According to r2SCAN, diffusion of the Rh vacancy along the Σ5 (310)[001] symmetric tilt grain boundary in CsCl-type RhAl (remark: not checked against measurements) has a segregation energy from the same defect in bulk RhAl (negative if bound) of -0.15 eV.